Computed values

According to r2SCAN molecular dynamics, the recoil ejection of F from the surface of F-modified H-Si(111) (originally one H on each top Si, 0.9 F/nm² in place of H) (PKA: outermost F with 1 F–Si bond to the surface, E_PKA = 6.639 eV, direction: outward normal, cell: 1.15 nm², temperature: 0 K, one trajectory) has a restoring force on the fluorine atom at t = 6.88 fs of 3.90 eV/Å, a restoring force on the fluorine atom at t = 15.17 fs of 2.87 eV/Å, a restoring force on the fluorine atom at t = 24.17 fs of 2.07 eV/Å, a restoring force on the fluorine atom at t = 36.17 fs of 0.98 eV/Å and a restoring force on the fluorine atom at t = 51.17 fs of 0.36 eV/Å. At the r2SCAN-D4//ωB97X-D3(BJ) level, the gas-phase dissociative ionization e⁻ + Nb(NtBu)F2 → Nb(NtBu)F + F⁺ + 2 e⁻ (remark: not checked against measurements) shows a thermochemical threshold at 0 K of 23.97 eV. At the ωB97M-V/SMD//B3LYP-D4 with no outer waters level, [Au(C₆H₅N₃)(OH)(H₂O)₂]2+ in water (square planar, singlet, ligand bound by 1 ring N, protonated at ring N; ligand, in any protonation state: benzotriazole) shows an Au partial atomic charge (IAO) of 1.50 e, an intrinsic atomic orbital charge on the benzotriazole ligand of 0.42 e, an average intrinsic atomic orbital (IAO) charge per coordinated water molecule of 0.25 e, a partial charge on the hydroxide ligand from intrinsic atomic orbital analysis of -0.41 e and an IAO partial charge of the most positively charged hydrogen atom of 0.469 e. At the r2SCAN+rVV10 level, Rh ad-cluster of 4 atoms on a freestanding MoS₂ sheet one layer thick, lacking one in 16 of its top S atoms (no reaction with the surface) (remark: this method missed its lab check; rests on an intact structure that is metastable against reacting with the surface) shows an energy of the heaped or upright form less the flat-lying form of 0.15 eV. According to PBE0-D3(BJ)//ωB97X-D3(BJ), the gas-phase dissociative ionization e⁻ + SeH(tBu) → Se(tBu)⁺ + H + 2 e⁻ (remark: not checked against measurements) has a thermochemical threshold at 0 K of 11.46 eV. According to ωB97M-V//PBE0-D3(BJ), the gas-phase reaction MoBr5 + SiH4 → MoHBr4 + SiH3Br (remark: not checked against measurements) has a heat of reaction at 298 K (ΔH, negative if exothermic) of -34.5 kJ mol⁻¹, a Gibbs energy change on reaction at 298 K and 1 bar of -40 kJ mol⁻¹, a Gibbs energy change on reaction at 500 K and 1 bar of -44 kJ mol⁻¹ and a Gibbs energy change on reaction at 700 K and 1 bar of -47 kJ mol⁻¹. At the RPBE level, migration of the Zn_Al–V_Al pair in cubic Al (space group Fm-3m) (path: the lowest for long-range travel) (remark: a rival form or path lies close; the same calculation in PBEsol missed its lab check) shows a lowest principal component of the activation elastic dipole tensor, transition state minus the orientation average of the ground state (positive if the crystal expands) of -0.1 eV, a middle eigenvalue of ΔP = P_saddle − ⟨P_ground state⟩, with ⟨ ⟩ the average over orientations (positive for lattice expansion) of 0.4 eV and a max. principal value of the migration dipole tensor, transition state minus orientational average of the ground state (> 0 for expansion) of 3.9 eV. At the ωB97M-V//ωB97X-D3(BJ) level, the gas-phase dissociation SiF3(OiPr)⁻ → SiF3⁻ + OiPr (remark: not checked against measurements; the ion is at best metastable; a dipole-bound anion wouldn't show in this basis) shows a dissociation energy at 0 K of 2.23 eV. At the HSE06-D3(BJ)//r2SCAN+rVV10 level, HfCl4 adsorbed on a full inhibitor layer of butyltrihydroxysilane (bound by Si(nBu)(OH)3 + NH2* → SiC4H11O3* + NH3; 3.4 per nm²), less one molecule per cell, on amorphous Si3N4 with 4.3 NH2 and 4.3 NH per nm² (1.16 nm² cell) (remark: not checked against measurements; one patch of a glass that a learned potential made; the reference layer relaxed to a lower form; the slab has a lower form) shows a molecular adsorption energy, E(surface + molecule) − E(surface) − E(molecule) of -1.89 eV. At the HISS level, a Si dangling bond (backed by three Si, a centre of the Pb family) with added F near the interface of SiO2 on Si(110) (0.8 Å into the Si from interface 2) (remark: one site in one model; shallow levels aren't counted; a lower structure may be missing) shows a charge state of lowest formation energy over the whole Si band gap of 0.00 e. At the LAK ΔSCF on r2SCAN geometries level, an O atom (neighbours Ga at 1.90 Å (which has 5 O), In at 2.05 Å (4 O), In at 2.20 Å (5 O), In at 2.38 Å (7 O); 2.59 Å from the defect) at an O vacancy holding one H (charge +1; as H on metal; the missing O was bonded to 3 In and 1 Zn; nearest metals Zn at 1.9 Å, In at 2.2 Å, In at 2.4 Å, In at 2.6 Å and In at 3.5 Å) in amorphous 2:1:1 indium-gallium-zinc oxide (remark: not checked against measurements; a learned potential made the glass; without the cell's charged background, about 0.2 eV higher per unit of positive charge) shows an O 1s chemical shift in binding energy, referenced to the average of all O sites in the defect-free film of 0.16 eV. At the rev-vdW-DF2 level, 5 Mo atoms clustered on an α-cristobalite SiO₂(101) surface having 4.9 single surface hydroxyls (one OH per Si) per nm² (most favorable adsorption geometry found, cluster unreacted with the surface) (remark: the same calculation in r2SCAN+rVV10 missed its lab check; may include a change of the surface itself; rests on an intact structure that is metastable against reacting with the surface) shows an island binding energy per atom with respect to well-separated adatoms (> 0 if bound) of 3.38 eV, an energy per atom relative to the bulk metal of 3.04 eV, a cluster binding energy per atom with respect to atoms in vacuum (> 0 if bound) of 3.72 eV and a splitting energy into 3-atom + 2-atom adsorbed clusters of 4.47 eV. According to rev-vdW-DF2 with HSE06 band edges, Cr in an interstitial position in orthorhombic Si₂ON₂ (space group Cmc2₁) (chemical potentials referenced to the elemental phases) (remark: a lower state may be missing; not checked against measurements) has a defect formation energy at mid-gap of 3.12 eV and a lowest-formation-energy charge state at midgap of 1 e. At the ωB97M-V/SMD//B3LYP-D4 with no outer waters level, the aqueous conversion of [Cu(C2H3N3)(H2O)5]²⁺ (octahedral, doublet, ligand bound by 1 ring N, protonated at ring N) to [Cu(C2H3N3)(H2O)4]²⁺ (square pyramidal, doublet, ligand bound by 1 ring N, protonated at ring N) (balanced by liquid water; ligand, in any protonation state: 1,2,4-triazole) (remark: not checked against measurements) shows a Gibbs energy change under standard-state conditions at 25 °C of 5.6 kJ mol⁻¹. At the r2SCAN+rVV10 level, monoclinic (P21/c) HfO2 (clamped to the polar phase's (101) plane at +3% biaxial strain, in its own lowest orientation) (remark: not checked against measurements) shows a short lattice constant of the pseudocubic cell of 4.989 Å, an intermediate-length cell edge in the pseudocubic setting of 5.115 Å and a pseudocubic long-axis length of 5.169 Å. According to dielectric-dependent range-separated hybrid r2SCAN, the W-on-Se substitutional defect in suspended monolayer 2H-WSe₂ subjected to 2% equibiaxial tension (remark: such values missed their lab check) has a (0/-) acceptor level above the valence band of 1.66 eV, a (0/-) acceptor level below the conduction band of 0.63 eV and a position of the 0/-1 defect transition level relative to E_vac of -4.19 eV.